Computed values

solution equilibrium [Ce(C₄H₄O₆)(H₂O)₆]^+ + H₂O <=> [Ce(C₄H₄O₆)(OH)(H₂O)₆] + H^+ (water as solvent), ligand, in any protonation state: L-tartrate
functional: ωB97M-V/SMD//B3LYP-D4 with 12 explicit outer waters
remark: this method missed its lab check; the method's mean absolute error on like measurements is 1.6 log units
−log K_a at 25 °C: 6.1
standard Gibbs free energy of reaction at 25 °C: 34.5 kJ mol⁻¹

a-SiO₂ slab with a surface OH concentration of 4.1 per nm², reaction O-H* + O-GeBr3* → (O)2GeBr2* + HBr (later ligand exchange; following O-H* + GeBr4 → O-GeBr3* + HBr; the grafted Ge is bonded to one O of the surface), 1.45 nm² cell
functional: transition-state theory on RPBE//r2SCAN+rVV10
remark: r2SCAN+rVV10 missed its lab check on barriers; one patch of a glass that a learned potential made
log₁₀(k/s⁻¹) for barrier crossing at 100 °C: -5.0
log₁₀(k/s⁻¹) for barrier crossing at 200 °C: -1.4
log₁₀(k/s⁻¹) for barrier crossing at 300 °C: 0.9
log₁₀(k/s⁻¹) for barrier crossing at 400 °C: 2.5

Ga₂O₃ in the amorphous phase, O atom (bonded to 4 Ga; 3.63 Å from the defect) at an O vacancy (charge 0; the missing O was bonded to 3 Ga; nearest metals Ga at 1.7 Å, Ga at 1.7 Å, Ga at 2.1 Å, Ga at 3.1 Å and Ga at 3.2 Å)
functional: DFT (r2SCAN)
remark: not checked against measurements; a learned potential made the glass; with the core hole its sign may differ
initial-state ΔBE(O 1s) vs. the O mean in the defect-free film: 0.12 eV
O 1s BE shift (initial state only, same atom, defective minus pristine): -0.09 eV

monoclinic HfO₂, (Sn_Hf + Nᵢ) complex, charge +2, spin 1/2, about C1 symmetry, nucleus: Hf with 7 O at 2.06 to 2.27 Å and 1 N at 2.38 Å, 2.38 Å from the atom with the most spin
functional: hybrid DFT (HSE06)
remark: the isotropic part lacks core polarization
Hf-177 isotropic HFCC: -8.77 MHz
¹⁷⁷Hf anisotropic hyperfine parameter b (A∥ = a + 2b): -0.68 MHz